Simulation summary

PBE gives NbSn3Se8 (P-6m2) an electronic density of states near the Fermi level (within about 0.4 eV) of 0.499 states/eV per atom.
LAK gives Mo7N8Nb (P3m1, No. 156) an electronic density of states near the Fermi level (within about 0.4 eV) of 0.416 states/eV per atom.
PBE predicts that ordered Ta0.25Nb0.75O2 (Pmmm, No. 47) (-1% biaxial strain in the (010) plane) has an electronic density of states near the Fermi level (within about 0.4 eV) of 0.444 states/eV per atom, a strain energy of 4.558 meV atom⁻¹ and an average in-plane stress (σxx + σyy)/2 (tensile > 0) of -5.938 GPa.
rVV10 predicts that Ga2Al4N3Sb3 (P3m1) (at 1.5 GPa) has an electronic density of states near the Fermi level (within about 0.4 eV) of 0.304 states/eV per atom.
LDA gives AlNb5Ru7Ti (Amm2, No. 38) an electronic density of states near the Fermi level (within about 0.4 eV) of 0.750 states/eV per atom.
r2SCAN gives Al3C6Zr4 (P63/mmc, No. 194) (-1.5% uniaxial strain along [0001]) an electronic density of states near the Fermi level (within about 0.4 eV) of 0.084 states/eV per atom, a strain energy of 3.222 meV atom⁻¹ and a uniaxial stress (+ tensile, − compressive) of -5.498 GPa.
optB88-vdW predicts that AlCr2N3Ti2 (P63mc, No. 186) (-3% biaxial strain in the (0001) plane) has an electronic density of states near the Fermi level (within about 0.4 eV) of 0.542 states/eV per atom.
PBE gives Li6Se8SiW (P-42m, No. 111) (on the lattice of Li6SiWS8) an electronic density of states near the Fermi level (within about 0.4 eV) of 0.421 states/eV per atom.
PBEsol gives CoMnNi2 (Pmmm, No. 47) (+1% uniaxial strain along [001]) an electronic density of states near the Fermi level (within about 0.4 eV) of 1.269 states/eV per atom, a highest spin moment of any atom of 2.763 Bohr magnetons, a strain energy of 0.871 meV atom⁻¹ and a uniaxial stress (+ tensile, − compressive) of 2.692 GPa.
PBE+D3(BJ) predicts that GaGeSb3SnTe8 (Pm, No. 6) (-2.4% uniaxial strain along [010]) has an electronic density of states near the Fermi level (within about 0.4 eV) of 0.392 states/eV per atom and a uniaxial stress (+ tensile, − compressive) of -1.158 GPa.
PBEsol predicts that Mo2Si4Ta3Zr3 (Amm2, No. 38) (+1.2% shear strain between [100] and [001]) has an electronic density of states near the Fermi level (within about 0.4 eV) of 0.643 states/eV per atom, a strain energy of 1.024 meV atom⁻¹ and a shearing stress (τ) of 1.675 GPa.
GFN1-xTB (tight binding) gives AlB6N4P3 (Cm, No. 8) an electronic density of states near the Fermi level (within about 0.4 eV) of 0.188 states/eV per atom.
LDA gives ordered Pd2Ge0.75Si0.25 (Pmm2, No. 25) (at 8 GPa) an electronic density of states near the Fermi level (within about 0.4 eV) of 0.418 states/eV per atom.
PBEsol predicts that Cd3Be3S5Te (P3m1) has an electronic density of states near the Fermi level (within about 0.4 eV) of 0.075 states/eV per atom.
rev-vdW-DF2 gives GaN3P2 (Cmcm, No. 63) an electronic density of states near the Fermi level (within about 0.4 eV) of 0.277 states/eV per atom.
r2SCAN+D3(BJ)-ATM gives Ti6AlSiC4 (P-6m2) (remark: doubtful: the average over energy may be far from the value at the Fermi level itself, and can even change the other way) an electronic density of states near the Fermi level (within about 0.4 eV) of 0.298 states/eV per atom.
r2SCAN+D3(BJ) predicts that B2NP (P3m1, No. 156) has an electronic density of states near the Fermi level (within about 0.4 eV) of 0.210 states/eV per atom.
GFN1-xTB (tight binding) gives C4Ge2HfSi5 (Pmm2, No. 25) an electronic density of states near the Fermi level (within about 0.4 eV) of 0.128 states/eV per atom.
PBEsol gives Al8Fe4Y (I4/mmm, No. 139) (+0.8% biaxial strain in the (001) plane) an electronic density of states near the Fermi level (within about 0.4 eV) of 0.570 states/eV per atom, a spin polarization near EF of -28.16 %, a highest spin moment of any atom of 1.404 Bohr magnetons, a strain energy of 1.657 meV atom⁻¹ and an average in-plane stress (σxx + σyy)/2 (tensile > 0) of 2.413 GPa.
PBEsol gives AlMg2Mn3S8 (R-3m, No. 166) (remark: doubtful) an electronic density of states near the Fermi level (within about 0.4 eV) of 0.599 states/eV per atom and a spin polarization near EF of -61.02 %.
PBEsol predicts that InLiTe2 (Imma, No. 74) (remark: doubtful) has an electronic density of states near the Fermi level (within about 0.4 eV) of 0.345 states/eV per atom.
PBEsol gives Ir3O8Rh (Cmmm, No. 65) (+2% biaxial strain in the (001) plane) an electronic density of states near the Fermi level (within about 0.4 eV) of 0.489 states/eV per atom.
PBEsol predicts that ordered WGe0.6Si1.4 (Fmm2, No. 42) (+2.25% biaxial strain in the (001) plane, other dimensions held) has an electronic density of states near the Fermi level (within about 0.4 eV) of 0.179 states/eV per atom.
PBE+D3 predicts that a two-dimensional crystal of Cl has an electronic density of states near the Fermi level (within about 0.4 eV) of 0.470 states/eV per atom.